Calculated properties

ordered In$_{0.25}$Ga$_{0.25}$Al$_{0.5}$P (space group I-42m) was studied in r2SCAN+rVV10, where its magnetic moment equals 0.00 Bohr magnetons per atom. Within r²SCAN, CoFe$_4$MnSi$_2$ (space group R3m) is found to have a magnetic moment of 1.50 Bohr magnetons per atom. Within r²SCAN, AlRb$_3$F$_6$ (space group I4/m) is found to have a magnetic moment of 0.00 Bohr magnetons per atom. CoYLiH$_5$ (space group P4/nmm) was studied in r²SCAN, where its magnetic moment equals 0.00 Bohr magnetons per atom.